Calculated properties

We ran r²SCAN on Ba₂SrPt₂ (C2/m) and found that its permittivity at 633 nm (ε1) is 3.7 and its permittivity at 633 nm (ε2) is 8.4.
When SbTeSe₄ (P2/m) is calculated with r2SCAN+rVV10, the permittivity at 633 nm (ε1) is 25 and the permittivity at 633 nm (ε2) is 11.
We ran r²SCAN on Pt4Zn4Ga3 (Immm) and found that its permittivity at 633 nm (ε1) is -5.1 and its permittivity at 633 nm (ε2) is 11.
When CuSc6S4 (Cmcm) is calculated with r²SCAN, the permittivity at 633 nm (ε1) is -5.4 and the permittivity at 633 nm (ε2) is 10.
When HfIrPtCu (Pmmm) is calculated with r²SCAN, the permittivity at 633 nm (ε1) is 17 and the permittivity at 633 nm (ε2) is 36.
When Ru₅AlSi₄ (P4/mmm) is calculated with r²SCAN, the permittivity at 633 nm (ε1) is 7.1 and the permittivity at 633 nm (ε2) is 8.6.
We ran r²SCAN on Ba₂MgPtAu (P4/nmm) and found that its permittivity at 633 nm (ε1) is 0.00 and its permittivity at 633 nm (ε2) is 9.0.
We ran r²SCAN on Rh2CuSi (Fm-3m) and found that its permittivity at 633 nm (ε1) is -0.15 and its permittivity at 633 nm (ε2) is 22.
We ran r²SCAN on Ba₂Pd₆GaBi (C2/m) and found that its permittivity at 633 nm (ε1) is 2.7 and its permittivity at 633 nm (ε2) is 19.
When Au₃Bi₄ (C2/m) is calculated with r2SCAN+rVV10, the permittivity at 633 nm (ε1) is -25 and the permittivity at 633 nm (ε2) is 25.
We ran r²SCAN on VMo11 (Immm) and found that its permittivity at 633 nm (ε1) is -0.77 and its permittivity at 633 nm (ε2) is 31.
When Fe₅Co₃ (P4/mmm) is calculated with r²SCAN, the permittivity at 633 nm (ε1) is -0.16 and the permittivity at 633 nm (ε2) is 20.